{"compound": "LaBiSe", "space_group": "I4/mmm, no. 139", "method": "r²SCAN+rVV10", "density [g/cm³]": 8.05, "energy above competing phases [meV/atom]": 19, "cohesive energy [eV/atom]": 4.82, "states at Fermi level [per eV per atom]": 0.09}
{"compound": "Ca2Ni(CN2)N", "space_group": "Pmmm", "method": "r²SCAN+rVV10", "spin polarisation of the current, negative for the minority spin [%]": 0.0, "root-mean-square Fermi velocity [10⁵ m/s]": 5.25, "lowest plasma frequency of any direction [eV]": 0.31, "resistivity times mean free path [10⁻¹⁶ Ω m²]": 26.1, "resistivity times mean free path, along the best axis [10⁻¹⁶ Ω m²]": 9.2, "highest plasma frequency [eV]": 5.29}
{"compound": "NdPtSiF", "space_group": "P4/nmm", "method": "r2SCAN meta-GGA", "formation energy [eV/atom]": -2.09}
{"compound": "LiPtH", "space_group": "P-6m2, no. 187", "method": "r2SCAN meta-GGA", "density [g/cm³]": 11.09, "energy above competing phases [meV/atom]": 54, "cohesive energy [eV/atom]": 3.67, "states at Fermi level [per eV per atom]": 0.18}
{"compound": "marcasite-type osmium diphosphide", "system": "temperature: 300", "method": "GGA-PBEsol", "lattice thermal conductivity in its best direction at 300 K by the Boltzmann equation in PBEsol [W/(m K)]": 46.69, "lattice thermal conductivity in PBEsol at 300 K in the worst direction [W/(m K)]": 41.88, "ratio of the lattice thermal conductivity in PBEsol at 300 K in the best direction to that in the worst": 1.1, "mean lattice thermal conductivity with one isotope of each element at 300 K by the Boltzmann equation in PBEsol [W/(m K)]": 44.82, "mean width of the phonons, as a share of their frequency, at 300 K by the Boltzmann equation in PBEsol [%]": 0.5, "free path beyond which half of the heat is carried at 300 K by the Boltzmann equation in PBEsol [nm]": 180.7}
{"compound": "NH4NaI2", "space_group": "P-42m", "method": "r²SCAN+rVV10", "lowest optical vibration [cm⁻¹]": 25, "highest vibration at Γ, with the longitudinal shift [cm⁻¹]": 3283, "frequency of Na in step with its own copies [cm⁻¹]": 86}
{"compound": "ZrO(SO4)", "space_group": "C2/c", "method": "HSE06 hybrid DFT", "calculated least direct gap [eV]": 5.17}
{"compound": "CsCl-type LuAu", "method": "phonons alone in r²SCAN, at 300 K", "mean free path of electrons at 300 K in r2SCAN [nm]": 6.3}
{"compound": "ScHfReC3", "space_group": "P-6m2, no. 187", "method": "r2SCAN meta-GGA", "spin polarisation of the current, negative for the minority spin [%]": 0.0, "lowest plasma frequency of any direction [eV]": 0.28, "highest plasma frequency of any direction [eV]": 2.70, "resistivity times mean free path [10⁻¹⁶ Ω m²]": 58.1, "resistivity times mean free path, along the best axis [10⁻¹⁶ Ω m²]": 38.9, "Fermi velocity [10⁵ m/s]": 5.66}
{"compound": "Sr2YSbO6", "space_group": "P21/c", "method": "r2SCAN meta-GGA", "calculated band gap [eV]": 4.79}
{"compound": "NbMoGe4", "space_group": "P4/mmm", "method": "r2SCAN meta-GGA", "magnetic moment [μB/atom]": 0.00}
{"compound": "TiPN3", "space_group": "Cc, no. 9", "method": "r2SCAN meta-GGA", "density [g/cm³]": 3.19, "cohesive energy [eV/atom]": 5.46}
{"compound": "Cu2HgSnTe4", "space_group": "I-42m, no. 121", "method": "HSE06 hybrid DFT", "magnetic moment [μB/atom]": 0.00}
{"compound": "ordered InSe0.5S0.5", "space_group": "C2/c, no. 15", "method": "HSE06 hybrid DFT", "calculated least direct gap [eV]": 1.83}
{"compound": "manganese oxyhydroxide (MnO(OH))", "space_group": "Pmn21, no. 31", "method": "r²SCAN+rVV10", "density [g/cm³]": 4.40, "cohesive energy [eV/atom]": 4.62, "observed": "MnO(OH) (monoclinic, P21/c): density = 4.3 g/cm³ (298 K)"}
{"compound": "PbSe", "space_group": "Cmcm", "method": "r2SCAN meta-GGA", "formation energy [eV/atom]": -0.64, "observed": "PbSe (Fm-3m): formation enthalpy = -23.9 kcal/mol (298 K)"}
{"compound": "Cs2LiYF6", "space_group": "Fm-3m, no. 225", "method": "HSE06, of the electrons alone, at long wavelengths", "birefringence": 0.000, "refractive index": 1.500}
{"compound": "Rb2HfO3", "space_group": "Cmcm", "method": "HSE06, on the structure from r²SCAN", "electronic permittivity in HSE06": 2.87}
{"compound": "Ra2SrI6", "space_group": "P-3m1, no. 164", "method": "r²SCAN+rVV10", "formation energy [eV/atom]": -1.98}
{"compound": "lithium tetrahydroberyllate (Li2BeH4)", "space_group": "Pc, no. 7", "system": "start: r²SCAN", "method": "GW (G0W0@r²SCAN)", "calculated band gap [eV]": 7.30}
{"compound": "YCH", "space_group": "C2/m", "method": "r2SCAN meta-GGA", "logarithmic mean energy of the phonons that couple in r2SCAN [meV]": 31.2, "London penetration depth without defects in r2SCAN [nm]": 69, "coherence length without defects in r2SCAN [nm]": 311, "spread of the superconducting gap over the Fermi surface in r2SCAN [%]": 60, "product of λ and the phonons' mean square energy in r2SCAN [meV²]": 1660, "depairing current density without defects [MA/cm²]": 7}
{"compound": "K2Sc2Se3S", "space_group": "P21/m", "method": "r²SCAN+rVV10", "volume [Å³/atom]": 24.9}
{"compound": "BaCd3Ge2", "space_group": "P6/mmm, no. 191", "method": "r2SCAN meta-GGA", "share of sunlight that a flat surface absorbs [%]": 36, "plasmonic quality −ε1/ε2 at 633 nm": 0.43, "reflectance at 633 nm [%]": 60, "transmittance of daylight through a film 10 nm thick [%]": 24}
{"compound": "Na20Sr6P3", "space_group": "P-3", "system": "wavelength: 633, thickness: 10", "method": "r²SCAN, from the optical spectrum", "plasma energy of the free electrons [eV]": 3.78}